| Formula | Space group | Case | Functional | Result | measured |
|---|---|---|---|---|---|
| monoclinic Mo2Nb2CN3 | P2/m, no. 10 | - | DFT-PBEsol | DOS near EF (about ±0.2 eV) 0.272 states/eV per atom; Voigt–Reuss–Hill shear modulus 208.9 GPa; VRH Young's modulus 524.2 GPa; Voigt-Reuss-Hill Poisson ratio ν_VRH 0.254; longitudinal sound velocity vl (polycrystalline) 8.482 km/s; S-wave velocity of the polycrystalline material 4.868 km/s | - |
| tetragonal Pt7ZrGe2 | I4/mmm, no. 139 | (1 0 0) facet, 6.0 Å film | DFT-HSE06 | DOS near EF (about ±0.2 eV) 0.325 states/eV per atom | - |
| Co2NbMg | - | thin film exposing the (110) face, about 11 Å thick, with In for the outermost Mg | HSEsol | DOS near EF (about ±0.2 eV) 0.445 states/eV per atom; spin polarisation in the vicinity of the Fermi level 6.49 %; highest spin magnetic moment among all atomic sites 1.623 μB | - |
| Y2IrNi | Amm2 | (010) surface, 3.9 Å film | HSE12s | DOS near EF (about ±0.2 eV) 0.508 states/eV per atom | - |
| tetragonal RhMo | P4/mmm, no. 123 | (1 1 0) facet, 11.5 Å film | MS0 | DOS near EF (about ±0.2 eV) 0.788 states/eV per atom | - |
| InAlBSb3 | Imm2 | (010) surface, 6.2 Å film | DFT-PBEsol | DOS near EF (about ±0.2 eV) 0.200 states/eV per atom | - |
| monoclinic Hf2Y2N3 | C2/m, no. 12 | (0 0 1) facet, 5.5 Å film | DFT-PBEsol | DOS near EF (about ±0.2 eV) 0.822 states/eV per atom | - |
| tetragonal ordered TiTa0.5Nb0.5C2 | P4mm, no. 99 | (1 1 0) facet, 4.4 Å film | r2SCAN+SOC | DOS near EF (about ±0.2 eV) 0.359 states/eV per atom | - |
| MnS2 | R-3m | - | rMS-RPBEl | DOS near EF (about ±0.2 eV) 0.137 states/eV per atom; spin polarisation in the vicinity of the Fermi level -10.01 %; highest spin magnetic moment among all atomic sites 2.963 μB | MnS2 (pyrite, Pa-3): ordered moment = 5 μB (for Mn) |
| IrPdZnSn | I-4m2 | (100) surface, 12.4 Å film | DFT-HSE06 | DOS near EF (about ±0.2 eV) 0.289 states/eV per atom | - |
| rhombohedral Pd3Te2 | R32, no. 155 | (0001) facet, 10.6 Å film | SG4 | DOS near EF (about ±0.2 eV) 0.733 states/eV per atom | - |
| monoclinic RuMgO4 | P2/c, no. 13 | (0 0 1) facet, 7.6 Å film | DFT-r2SCAN | DOS near EF (about ±0.2 eV) 0.491 states/eV per atom | - |